TiSi$_{2}$/AlP(110) Schottky junction
functional: r2SCAN with HSE06 band edges
remark: this method failed a lab check: a barrier's change between two contacts on one III–V crystal; this method failed a lab check: a barrier's change between two nitrides or other such compounds on Si or Ge
barrier height Φ$_{Bn}$: 0.59 eV
barrier height Φ$_{Bp}$: 1.67 eV

La$_{0.5}$Bi$_{0.5}$ScO$_{3}$/KTa$_{0.25}$Sb$_{0.75}$O$_{3}$ heterojunction, pseudomorphic on La$_{0.5}$Bi$_{0.5}$ScO$_{3}$(001)
functional: a dielectric-dependent hybrid+SOC
valence band step from KTa$_{0.25}$Sb$_{0.75}$O$_{3}$ to La$_{0.5}$Bi$_{0.5}$ScO$_{3}$: 1.307 eV
computed band gap of La$_{0.5}$Bi$_{0.5}$ScO$_{3}$: 3.841 eV
computed band gap of KTa$_{0.25}$Sb$_{0.75}$O$_{3}$: 2.615 eV

orthorhombic Rb$_{2}$PtS$_{2}$(001)/orthorhombic Rh$_{2}$O$_{3}$(100) junction
functional: r2SCAN+rVV10
work of separation: 1.13 J/m²
shortest nearest-neighbor distance across the interface: 2.36 Å
interfacial dipole energy: -4.38 eV

orthorhombic SrZrO$_{3}$(001) (distorted by relaxation)/bcc Nb(110) junction
functional: r2SCAN+rVV10
remark: it rests on a soft mode; an idealized interface; this method failed its lab check
relaxed-ion interfacial 1/C: -0.3 m²/F
relaxed-ion EOT penalty: -0.1 Å

KNbO$_{3}$/BaTiO$_{3}$ heterojunction, pseudomorphic on KTaO$_{3}$(001)
functional: a dielectric-dependent hybrid+SOC
remark: this method failed a lab check: barrier for electrons
conduction band step from KNbO$_{3}$ to BaTiO$_{3}$: 0.350 eV

Al(001)/Si(001) contact with an interfacial Cl interstitial, 1.69×10¹⁴ per cm²
functional: hybrid DFT (HSE06)
remark: the contact is strongly strained; a lone dopant may differ; an idealized interface; the same calculation in r2SCAN failed its lab check
solute energy difference (aluminum interior minus silicon interior): -1.32 eV

cubic CoSi$_{2}$(111)/C15 YNi$_{2}$(111) junction
functional: r2SCAN+rVV10
work of separation: 3.70 J/m²
shortest nearest-neighbor distance across the interface: 2.23 Å
Φ(CoSi$_{2}$) − Φ(YNi$_{2}$): 1.48 eV

Cr(110) in contact with ZrSiO$_{4}$(100)
functional: r2SCAN+rVV10
separation between the metal and substrate slabs: 1.69 Å

CaHf on amorphous HfO2
functional: DFT (r2SCAN)
remark: a learned potential made the glass
Φ$_{m}$,vac (separated metal slab): 2.923 eV
unrelaxed work of adhesion: 3.174 J/m²

orthorhombic GeF$_{2}$(011)/cubic Xe(110) junction
functional: r2SCAN+rVV10
work of separation: 0.11 J/m²
shortest nearest-neighbor distance across the interface: 3.42 Å
interfacial dipole energy: 0.16 eV

AlAs$_{0.0625}$P$_{0.6875}$Sb$_{0.25}$/Ge heterojunction, pseudomorphic on Si$_{0.0625}$Ge$_{0.9375}$(110)
functional: HSE06+SOC
valence band step from Ge to AlAs$_{0.0625}$P$_{0.6875}$Sb$_{0.25}$: -1.065 eV
computed band gap of AlAs$_{0.0625}$P$_{0.6875}$Sb$_{0.25}$: 1.525 eV
computed band gap of Ge: 0.698 eV

1L-ZrSSe/1L-PtSeS
functional: r2SCAN+rVV10 with HSE06 band edges
conduction band step from PtSeS to ZrSSe: -0.347 eV